Simulation summary

crystal  functional  remark  thermochemical threshold E<sub>th</sub>(0 K) [eV]
the gas-phase dissociative ionization e⁻ + GaMe(vinyl) → GaMe⁺ + C2H3 + 2 e⁻  PBE0-D3(BJ)//ωB97X-D3(BJ)  not checked against measurements  9.50
gas-phase ion-pair formation e⁻ + GeMe3(NH2) → GeMe2(NH2)⁺ + CH3⁻ + e⁻  PBE0-D3(BJ)//ωB97X-D3(BJ)  not checked against measurements  9.25
dissociative electron attachment to gas-phase RhOCl2 yielding O⁻ and RhCl2  B2GP-PLYP-D3(BJ)//ωB97X-D3(BJ)  not checked against measurements  2.66
gas-phase dissociative ionization e⁻ + Al(CH2Ph)Cl2 → Al(CH2Ph)Cl + Cl⁺ + 2 e⁻  PBE0-D3(BJ)//ωB97X-D3(BJ)  not checked against measurements  17.90
gas-phase dissociative ionization e⁻ + SiH2(OiPr) → SiH(OiPr) + H⁺ + 2 e⁻  ωB97M-V//ωB97X-D3(BJ)  not checked against measurements  15.61
e + SeH(C2H3) → SeH⁻ + C<sub>2</sub>H<sub>3</sub> (dissociative attachment, gas phase)  PBE0-D3(BJ)//ωB97X-D3(BJ)  not checked against measurements  1.01
formation of the MoO<sub>2</sub>(OH)⁺/OH⁻ ion pair in electron collisions with free MoO<sub>2</sub>(OH)<sub>2</sub> molecules  B2GP-PLYP-D3(BJ)//ωB97X-D3(BJ)  not checked against measurements  11.66
gas-phase dissociative ionization e⁻ + BMeBr → BMe⁺ + Br + 2 e⁻  ωB97M-V//ωB97X-D3(BJ)  not checked against measurements  11.91